GGA-PBEsol gives Pb4Sn2Se5Te (P3m1) (at 4 GPa) an a of 4.218 angstrom, a c of 20.73 angstrom, a D_calc of 8.260 g/cm³, a mean nearest-neighbour (NN) spacing of 2.963 angstrom, a d_min(Pb–first shell) of 2.981 angstrom and a distance from lead to the furthest atom in its first coordination sphere of 3.121 angstrom.